According to revPBE, CsTiBr3 in P63/mmc (+2% uniaxial strain along [1-100]) has a net magnetization of 0.30 μB/atom.